- Sn2PtS3Se3 in P3m1, +1.2% uniaxial strain along [0001]: rVV10 energy relative to the unstrained structure 0.232 meV/atom, uniaxial stress (tension positive) 0.283 GPa
- MnP-type WP in Pnma, +2% uniaxial strain along [100], other dimensions held: MACE-MPA-0 (machine-learned potential) energy relative to the unstrained structure 6.780 meV/atom, uniaxial stress (tension positive) 7.331 GPa